First-principles data

r²SCAN predicts that trigonal Ta<sub>3</sub>W<sub>4</sub>Mo<sub>2</sub> (P-3m1, no. 164) (remark: metallic, and in good metals electrons carry most of the heat) has a B/G of 2.54, a longitudinal sound velocity of 4.99 km/s, a transverse sound velocity of 2.54 km/s, a mean sound velocity v<sub>m</sub> of 2.84 km/s, a Debye temperature of 333 K and a minimum lattice contribution to the thermal conductivity of 0.87 W m⁻¹ K⁻¹. r²SCAN predicts that tetragonal Hf<sub>2</sub>TiN<sub>3</sub> (I4/mmm, no. 139) has a single-crystal elastic constant C11 of 516 GPa, a single-crystal elastic constant C12 of 216 GPa, a single-crystal elastic constant C13 of 124 GPa, a single-crystal elastic constant C33 of 529 GPa, a single-crystal elastic constant C44 of 131 GPa and a single-crystal elastic constant C66 of 237 GPa. r²SCAN gives monoclinic Ca<sub>2</sub>Pt<sub>2</sub>InGe<sub>3</sub> (Cm, no. 8) a single-crystal elastic constant C46 of 1.0 GPa. r²SCAN gives LaPd4Pt2 (I4/mmm) a L* of 78, an a* value of 1, a CIELAB b* (+ yellow, − blue) of 1 and a metric chroma C*<sub>ab</sub> of 2.